formula; case; functional; remark; C_Q (e²qQ/h) of ¹⁷O [MHz]
InGaZnO₄ (amorphous, low density, 4.75 g/cm³); "O atom (bonded to 2 In, 1 Ga and 1 Zn; 2.51 Å from the defect) at interstitial H (charge +1; as a hydroxyl; nearest metals Zn at 2.3 Å, Zn at 2.4 Å, In at 2.6 Å, Zn at 2.7 Å and Ga at 2.9 Å)"; HSE06 on r²SCAN geometries; "such values missed their lab check; a learned potential made the glass"; -2.85